Calculated properties

Crystal  Case  Method  Remark  Solution energy (taking up rock-salt MgO and giving off corundum) [eV per Mg]
free-standing α-Al2O3 in the corundum structure (R-3c, (0001) slab, thickness = 7 cation layers)  Miller indices w.r.t. a = 4.8, b = 4.8, c = 13.0 Å, 2 by 2 supercell, clean, 1 V_O and 2 Mg_Al per 78 Å², subsurface dopants (cation layer 2)  one-shot HSE06 on r²SCAN+rVV10 orbitals and geometries  not checked against measurements  1.451